Computed values

electron-attachment-induced CO loss from gas-phase FeH(CO)₂ giving FeH(CO)⁻ | ωB97M-V//ωB97X-D3(BJ) (remark: not checked against measurements; a ground state's spin is unsure; spin-contaminated) | thermochemical threshold E_th(0 K): -0.18 eV
dissociative attachment of a free electron to TeCl₄ (gas phase, products TeCl₃⁻ and Cl) | B2GP-PLYP-D3(BJ)//ωB97X-D3(BJ) (remark: not checked against measurements) | thermochemical threshold E_th(0 K): -1.32 eV
the gas-phase dissociative electron attachment e⁻ + ScCl3 → ScCl2⁻ + Cl | ωB97M-V//ωB97X-D3(BJ) (remark: not checked against measurements) | thermochemical threshold E_th(0 K): 3.53 eV
the gas-phase dissociative electron attachment e⁻ + ReO3(OH) → ReO2(OH) + O⁻ | B2GP-PLYP-D3(BJ)//ωB97X-D3(BJ) (remark: not checked against measurements) | thermochemical threshold E_th(0 K): 4.71 eV